{"formula": "RaAgF₆", "sg": "No. 2", "xc": "r2SCAN meta-GGA", "cell volume per atom [Å³/atom]": 15.2}
{"formula": "Li₄Eu₃Sb₄", "sg": "No. 71", "xc": "r2SCAN meta-GGA", "modulus of rigidity (G) [GPa]": 30.9, "E [GPa]": 73}
{"formula": "K₃CrO₄", "sg": "No. 121", "xc": "r2SCAN meta-GGA", "total magnetic moment per atom [μB per atom]": 0.00}
{"formula": "CdNiAlO₄", "sg": "No. 15", "xc": "r2SCAN+U", "max. AM spin splitting [eV]": 0.26, "average AM spin splitting [eV]": 0.054, "stabilization energy of the best altermagnetic state over the best non-altermagnetic state [meV per magnetic atom]": 2.2}
{"formula": "AgBa₂O₄", "sg": "No. 139", "xc": "r2SCAN meta-GGA", "mass per unit volume [g/cc]": 6.56, "energy above the convex hull of competing phases [meV/atom]": 45, "atomization energy per atom [eV atom⁻¹]": 4.39, "DOS at E_F [per eV per atom]": 0.09}
{"formula": "alpha-NaFeO2-type KErSe₂", "xc": "DFT (PBE)", "remark": "4f levels left out", "calculated minimum vertical gap between the valence and conduction bands [eV]": 2.81}
{"formula": "ordered Ba₀.₅Ca₀.₅Cl₂", "sg": "No. 13", "xc": "r2SCAN+rVV10", "E_f [eV atom⁻¹]": -2.89}
{"formula": "YPtSi", "sg": "P-6m2", "xc": "a learned potential, harmonic, on a structure that the potential relaxed and DFT didn't", "MLIP-predicted lowest ω_opt(Γ) (< 0 if imaginary) [1/cm]": -34, "ω_max(Γ) (MLIP, no LO-TO splitting) [1/cm]": 372, "phonon ω_min over cell-doubling q (ML potential, < 0 if imaginary) [1/cm]": 24, "imaginary soft-mode frequency from an ML potential (most negative value, 0 if none) [1/cm]": -34, "highest phonon frequency from a machine-learned interatomic potential [1/cm]": 372}
{"formula": "ScOsIr₂", "sg": "No. 123", "xc": "r2SCAN meta-GGA", "total magnetic moment per atom [μB per atom]": 0.00}
{"formula": "MoSCl", "sg": "No. 216", "xc": "rev-vdW-DF2", "E_f [eV atom⁻¹]": -1.03}
{"formula": "alpha-quartz SiO2", "sg": "P3221", "xc": "AFQMC on cohesion (against r2SCAN)", "auxiliary-field quantum Monte Carlo correction to the cohesive energy [eV atom⁻¹]": 0.00}
{"formula": "chalcopyrite LiGaTe₂", "xc": "r2SCAN+rVV10", "modulus of rigidity (G) [GPa]": 14, "E [GPa]": 37}
{"formula": "SrCaCo4As4", "sg": "P4/mmm", "xc": "r2SCAN meta-GGA", "E_f [eV atom⁻¹]": -0.60}
{"formula": "Bi₂Sn₂Se₅", "sg": "No. 164", "experimental value": "Bi2Sn2Se5 (orthorhombic): density = 6.7046 g/cm³ (calculated from X-ray cell)", "xc": "r2SCAN+rVV10", "mass per unit volume [g/cc]": 6.90, "energy above the convex hull of competing phases [meV/atom]": 18, "atomization energy per atom [eV atom⁻¹]": 3.28}
{"formula": "NbTeI₃", "sg": "No. 13", "xc": "r2SCAN+D4", "E_f [eV atom⁻¹]": -0.56}
{"formula": "MoB₃P₅", "sg": "No. 186", "case": "no spin", "xc": "r2SCAN meta-GGA", "calculated band-gap energy [eV]": 0.62}
{"formula": "RhPd₃Cu₄", "sg": "No. 229", "xc": "r2SCAN meta-GGA", "E_f [eV atom⁻¹]": -0.03}
{"formula": "Fe₂OBr₄", "sg": "No. 12", "xc": "r2SCAN+U+rVV10", "cell volume per atom [Å³/atom]": 26.1}
{"formula": "Pd₂CuSn", "sg": "No. 139", "xc": "r2SCAN meta-GGA", "E_f [eV atom⁻¹]": -0.39}
{"formula": "cubic Laves phase GdFe₂", "experimental value": "saturation moment per atom = 1.12 μB (C15)", "xc": "r2SCAN meta-GGA", "total magnetic moment per atom [μB per atom]": 1.12}
{"formula": "MgNiPb₂", "sg": "No. 63", "xc": "r2SCAN meta-GGA", "calculated band-gap energy [eV]": 0.00}
{"formula": "PdPtCuZn", "sg": "No. 139", "xc": "r2SCAN+rVV10", "K_0 [GPa]": 197}
{"formula": "Ag₃SbTe₃", "sg": "No. 161", "xc": "r2SCAN+rVV10", "mass per unit volume [g/cc]": 6.89, "energy above the convex hull of competing phases [meV/atom]": 52, "atomization energy per atom [eV atom⁻¹]": 2.88}
{"formula": "CsPO2S", "sg": "P-1", "xc": "r2SCAN0", "calculated minimum vertical gap between the valence and conduction bands [eV]": 6.57, "mass per unit volume [g/cc]": 3.22, "energy above the convex hull of competing phases [meV/atom]": 8}